First-principles data

Calculations on a neutral B interstitial defect in Al4La (I4/mmm, #139) (supercell of 25 atoms, under lanthanum-rich conditions) with r2SCAN yield a defect formation enthalpy ΔHf of 1.85 eV.

With r2SCAN, we obtain for a neutral Pd vacancy in ScPdZn4 (F-43m) (24-atom cell, from the pure elements) (remark: doubtful) a defect formation enthalpy ΔHf of 2.03 eV.

With SevenNet-l3i5 (machine-learned potential), we obtain for a neutral vacancy on the Rh sublattice in RhPdSrGe2 (P4/nmm, #129) (30 atoms per supercell, pure elements as reference) a defect formation enthalpy ΔHf of 1.53 eV.

Calculations on a neutral Ag-on-S antisite in NaAg3HfS4 (P-43m) (36-atom cell, from the pure elements) with SCAN+rVV10 (remark: doubtful: it includes the strain energy of another functional's geometry) yield a defect formation enthalpy ΔHf of 4.52 eV.